Calculated properties

r2SCAN+U shifted to the HSE06 gap predicts that Cl₆LiRb₂V (C2/m, No. 12) has a lowest photon energy with direct absorption coefficient α$_{dir}$ ≥ 1 μm⁻¹ of 3.19 eV, a theoretical excess of the optical onset over the energy gap of 0.34 eV, a lowest photon energy with direct absorption coefficient α$_{dir}$ ≥ 10 μm⁻¹ of 4.30 eV, an α at 589 nm (direct transitions only) of 0.00 per μm and a photovoltaic efficiency limit of a 0.5 μm film from direct optical transitions of 1.7 %.